Simulation summary

When gaseous AsCl2(OiPr)⁻ (doublet, anion of: dichloro(isopropoxy)arsine) is calculated with ωB97X-D3(BJ), the Hirshfeld spin population on the isopropoxo ligand is 0.09.